DFT results

CoPt2Al4 (C2/m)
functional: SevenNet-0 (machine-learned potential)
minimum optical phonon frequency ω_min at the Γ point (imaginary modes negative): 24.37 cm^-1

Y2AgGe6 (Amm2), on the lattice of Y2CuGe6
functional: PBEsol
calculated energy gap: 0.00 eV

CaMgOS (P6_3mc)
functional: MACE-MPA-0 (machine-learned potential)
elastic tensor component C44: 37.57 GPa
Poisson's ratio (Voigt–Reuss–Hill average): 0.270
v_L (polycrystal): 6.626 km s⁻¹
transverse acoustic velocity v_T in polycrystalline form: 3.720 km s⁻¹
Debye temperature from elastic constants: 466.8 K

NiCu8In5 (Amm2)
functional: MACE-MPA-0 (machine-learned potential)
cell volume per atom: 15.6 Å³ per atom

CoHfF6 (R-3)
functional: PBEsol
cell volume per atom: 15.9 Å³ per atom

MoCo6Ti5 (Cmmm)
functional: PBEsol
minimum optical phonon frequency ω_min at the Γ point (imaginary modes negative): 94.41 cm^-1

HfSe3 (Cmcm), -1% biaxial strain in the (010) plane
functional: r2SCAN+D3(BJ)
E(ε) − E(0): 2.074 meV/atom
average of the two in-plane principal stresses (tension taken as positive): -1.405 GPa

Ag3PSe4 (Pmn2_1), +3% biaxial strain in the (001) plane
functional: PBEsol
remark: doubtful: the gap is so narrow that the bands may be inverted
m_h* (harmonic average over directions): 0.802 m0